Simulation summary

Compound & Case & Method & Remark & Lower limit of log10 of the uptake-rate ratio Cu(111)/SiOCH at 150 °C & Orders of magnitude by which uptake on Cu(111) is faster than on SiOCH at 150 °C, upper limit \\
\hline
bare Cu(111) versus methylated amorphous SiO2 (a model of SiOCH), with 2.8 Si-CH3 and 1.4 OH per nm² & initial uptake of bis(ethylcyclopentadienyl)ruthenium after the inhibitor pyridine (100 Pa; a full layer wherever it stays), precursor at 10 Pa & transition-state theory on r2SCAN+rVV10 (no better than guessing on published processes) & this method missed its lab check on sticking probabilities; first steps on ideal surfaces, not a film's selectivity; one patch of a glass that a learned potential made; the limits are for a further step that takes 1 s or no time; the slab may have a lower form; this approach missed its lab check on selectivity; uptake on Cu(111) is rough; uptake on SiOCH may be too high & -7.5 & -3.5 \\